{"compound": "IrCo", "system": "(010) film, about 8 Å thick ({0001} on the underlying hexagonal axes), with Ru for the outermost Co", "method": "PBEsol", "⟨dNN⟩ [Å]": 2.561, "vertical height h between the lowest and highest atoms [Å]": 6.292, "nearest-neighbour separation between a substitutional atom and the host film [Å]": 2.561}
{"compound": "Sr2NiO3Cl", "system": "(100) surface slab, about 8 Å thick, with manganese in place of the outermost nickel", "method": "LDA", "magnetic moment [μ_B/atom]": 0.35}
{"compound": "monoclinic Y2Nb2C3", "space_group": "No. 12", "method": "r²SCAN+D3(BJ)", "electronic density of states near the Fermi level (within about 0.2 eV) [states/eV per atom]": 0.428}
{"compound": "cubic double perovskite Ba2ZnReO6", "system": "point defect V_{O}^×, 40-atom simulation cell", "method": "PBEsol", "total magnetic moment per cell [μB]": 6, "highest spin moment of any atom [μB]": 0.907}
{"compound": "MgOsO4", "system": "(010) film, about 13 Å thick ({110} on the underlying tetragonal axes), with Se for the outermost O", "method": "PBEsol", "electronic density of states near the Fermi level (within about 0.2 eV) [states/eV per atom]": 0.492, "spin polarisation near the Fermi level [%]": 28.31}
{"compound": "rhombohedral Pd4Ag", "space_group": "No. 166", "system": "(10-11) face, 9.5-Å-thick slab", "method": "PBEsol", "electronic density of states near the Fermi level (within about 0.2 eV) [states/eV per atom]": 1.708}
{"compound": "Sr9Sn3O2", "space_group": "P-3m1", "method": "MACE-MPA-0 (machine-learned potential)", "elastic tensor component C44 [GPa]": 24.85, "ν (Hill average)": 0.202}
{"compound": "monoclinic Sc2Mn2Ga2C", "space_group": "No. 12", "system": "(100) face, 13.0-Å-thick slab", "method": "r²SCAN+rVV10", "remark": "doubtful: it includes the strain energy of another functional's geometry", "specific surface energy [J/m^2]": 1.65}